DFT results

With r²SCAN, we obtain for Mn2Fr3Cl8 (C2/m, monoclinic) a mean local plus induced spin moment per Mn atom of 4.49 Bohr magnetons.
With HSE, we obtain for C6H20CuN4O6 (P-1, triclinic) a calculated bandgap energy of 4.04 eV.
Calculations on HfSe3 (hafnium triselenide) (Cmcm, orthorhombic) with r²SCAN+rVV10 yield a rate of change of the band gap with pressure of -151 meV/GPa, a calculated dE_g/d ln V of 4.97 eV, a calculated change in the smallest direct energy gap per unit volumetric strain of 4.64 eV and a K of 32.8 GPa.
Calculations on Fe4ZrGe2 (Pnnm, orthorhombic) with r²SCAN yield a d(log moment)/d(log volume) of 0.79 and a K of 146 GPa.